DFT results

formula, theory, remark, result
β-Al0.25Ga1.75O3/β-Al1.25Ga0.75O3 on β-Al0.25Ga1.75O3(001), a dielectric-dependent hybrid + spin-orbit coupling, this method failed a lab check: barrier for holes, hole barrier from the first layer into the second 0.174 eV
"tetragonal SnO₂ (100) covered by orthorhombic BeSiN₂ (010), lattice match 2", r2SCAN+rVV10, -, work of separation 2.21 J/m²; shortest distance across 1.57 Å; interface dipole -0.457 eV
orthorhombic TiSi (110) covered by cubic PdAs₂ (110), r2SCAN+rVV10, -, work of separation 2.02 J/m²; shortest distance across 2.35 Å; contact potential 0.751 eV
PtSe₂/Mo₀.₅W₀.₅Se₂ van der Waals heterostructure, r2SCAN+rVV10, -, binding energy 15.9 meV/Å²; spacing 3.50 Å; interface dipole 0.0545 eV